First-principles data

We ran r2SCAN meta-GGA on HfNi4Si2 (space group P42/mnm) and found that its electronic density of states at the Fermi level N(EF) is 0.63 per eV per atom.